First-principles data

Within r2SCAN+rVV10, orthorhombic La4PtSe3 (Cmmm) is found to have a shear modulus of 32 GPa and a Young's modulus of 84 GPa.
Within Boltzmann equation in r2SCAN+rVV10, AgInSnS4 (Imma) is found to have a share of the lattice thermal conductivity that is tunnelling between modes at 300 K by the Boltzmann equation in r2SCAN of 8.63 %, a ratio of the best direction's lattice thermal conductivity to the worst's at 300 K by the Boltzmann equation in r2SCAN of 1.26, a lattice thermal conductivity in its worst direction at 300 K by the Boltzmann equation in r2SCAN of 2.05 W/(m K), a mean width of the phonons, as a share of their frequency, at 300 K by the Boltzmann equation in r2SCAN of 2.85 %, a mean lattice thermal conductivity at 300 K by the Boltzmann equation in r2SCAN of 2.37 W/(m K) and a mean lattice thermal conductivity in r2SCAN with dispersion forces at 300 K in grains of 20 nm of 1.05 W/(m K).
Within r2SCAN, rhombohedral BaZr4S8 (R-3m) is found to have a density of 3.57 g/cm³, an energy above competing phases of -4 meV/atom, a cohesive energy of 5.69 eV/atom and a states at Fermi level of 0.38 per eV per atom.
Ta2CrB2 (P4/mbm) was studied in the bands' velocities (r2SCAN, with PBEsol's spin-orbit correction), where its plasma energy in r2SCAN, with any correction for spin-orbit coupling equals 2.25 eV.
hexagonal AlHf4N3 (P63/mmc) was studied in r2SCAN with the coupling to phonons, where its Sommerfeld coefficient γ in r2SCAN equals 5.85 mJ/(mol K²).
As measured, BaBiO3 (C2/m) has a bulk modulus of 157 GPa (high-pressure X-ray diffraction). Within r2SCAN, monoclinic BaBiO3 (C2/m) is found to have a bulk modulus of 119 GPa.
rhombohedral ScInS3 (R3m) was studied in HSE06, where its computed least direct gap equals 2.47 eV.
Within r2SCAN+rVV10, kesterite Cu2BeSnS4 is found to have a bulk modulus of 86 GPa.
Within r2SCAN+rVV10, Bi3SbTe2 (C2/c) is found to have a net moment of 0.00 μB/atom.
Within r2SCAN, cubic AcOF (F-43m) is found to have a lattice thermal conductivity along a at 300 K by the Boltzmann equation in r2SCAN of 12.19 W/(m K), a lattice thermal conductivity along b at 300 K by the Boltzmann equation in r2SCAN of 12.19 W/(m K), a lattice thermal conductivity along c at 300 K by the Boltzmann equation in r2SCAN of 12.19 W/(m K), a free path beyond which half of the heat is carried at 300 K by the Boltzmann equation in r2SCAN of 50.3 nm, a mean lattice thermal conductivity with one isotope of each element at 300 K by the Boltzmann equation in r2SCAN of 12.19 W/(m K) and a share of the heat-carrying phonons' scattering that is by four-phonon collisions at 300 K by the Boltzmann equation in r2SCAN of 6.0 %.
1T-SnSe2 was studied in PBEsol, with HSE06's band energies, where its acoustic phonons' share of the electrons' resistance, to the nearest 5% equals 10 %, its momentum relaxation time of electrons equals 18 fs, its electron mobility from full matrix elements, along the best axis equals 100 cm²/(V s), its size of the Seebeck coefficient with 10¹⁸ electrons per cm³, by that model equals 470 μV/K, its electrons' density-of-states mass on HSE06's bands equals 1.26 mₑ and its electron mobility in the basal plane equals 100 cm²/(V s).
Within HSE06, on the structure from r2SCAN, cubic CaIn2O4 (Fd-3m) is found to have an electronic permittivity in HSE06 of 3.52.